Cs₂Au₂I₃Cl₃ (space group No. 42), -1.2% uniaxial deformation along [001] / PBE0@PBE / calculated band gap 2.1 eV
B₃N₂P (space group No. 44), +1.6% uniaxial deformation along [100] / r2SCAN / mean electron mass 0.34 electron masses
TiPt₃Si₃Ge (space group No. 6), -2% uniaxial deformation along [010] / PBE / lattice constant a 5.633 Å / lattice constant b 3.557 Å / lattice constant c 6.330 Å / density 10.34 g/cm³ / mean distance to the nearest neighbour 2.466 Å / shortest distance from Pt to its first shell of neighbours 2.422 Å
ZrReS₄ (space group No. 187) / PBEsol / density of states within about 0.2 eV of the Fermi level 0.575 states/eV per atom / largest spin moment on one atom 0.000 μB
beta-indium(III) selenide, fixed Sb₂Se₃ cell / LDA (remark: doubtful) / density of states within about 0.2 eV of the Fermi level 0.112 states/eV per atom
Ge₂BiGaTe₅ (space group No. 156) / PET-MAD-S 1.6 (machine-learned potential) (remark: doubtful: it includes the strain energy of another functional's geometry) / energy of formation -0.1 eV per atom
YCu₂GaO₄ (space group No. 164), fixed ScCu₂GaO₄ cell / PBEsol / calculated band gap 1.2 eV
RuCoGeSi (space group P4mm), on the lattice of RuIrGeSi / PBEsol / mean distance to the nearest neighbour 2.534 Å / mean distance from the Co site to its 13 nearest neighbours 2.695 Å